DFT results

| compound | space group | system | theory | result | measured |
|---|---|---|---|---|---|
| hexagonal Al | P6/mmm, no. 191 | - | N12-SX | calculated VBM–CBM gap 0.00 eV | Al (Fm-3m): band gap 0 eV (a metal, no gap) |
| monoclinic Ag2Au2Al | C2/m, no. 12 | - | EAM (force field) | Debye temperature derived from elastic moduli 206.6 K | - |
| Ta3NbCo4Ge4 | P-43m | +1% uniaxial strain along [110] | HSE06 | lowest q = 0 optical phonon frequency ν_opt (minus sign if imaginary) 118.9 cm^-1 | - |
| tetragonal Na3SbSe4 | I-42m, no. 121 | - | r2SCAN | ε(0) 6.1 | - |